1. V2CuZn (space group Ama2, orthorhombic): SevenNet-0 (machine-learned potential) heat of formation 0.1 eV atom⁻¹